Computed values

Formula, Case, Method, Remark, Nuclear quadrupole coupling constant C_Q of ¹⁷O [MHz]
a-InGaZnO4 at a low density of 5.53 g/cm³, "O atom (bonded to 2 Ga and 1 Zn; 2.42 Å from the defect) at an O vacancy (charge +2; the missing O was bonded to 2 Ga and 2 Zn; nearest metals Zn at 2.1 Å, Ga at 2.3 Å, Ga at 2.4 Å, Zn at 2.4 Å and Ga at 2.9 Å)", LAK on r2SCAN geometries, such values missed their lab check; a learned potential made the glass, 4.62